DFT results

- Ag5Pb2O6 (#162), point defect Na_Ag (3-fold site), 1 in 10: r2SCAN electronic density of states near the Fermi level (within about 0.4 eV) 0.098 states/eV per atom
- Ca2Ir2S5O (#38): SevenNet-l3i5 (machine-learned potential) VRH shear modulus G 17.09 GPa, VRH Young's modulus 47.32 GPa, frequency of the highest optical mode at Γ in the computed cell 369.3 cm^-1, Voigt-Reuss-Hill Poisson ratio ν_VRH 0.385, longitudinal sound speed in the polycrystalline material 3.966 km s⁻¹, vt (polycrystal) 1.718 km s⁻¹
- In5P3Sb2 (Cm), neutral P-on-In antisite (site 5 of 5), 30-atom cell, from the pure elements: PET-MAD-S 1.6 (machine-learned potential) E_f 2.70 eV
- TaAsO (#14), (010) face, 5.6 Å film: r2SCAN calculated lowest direct bandgap 0.616 eV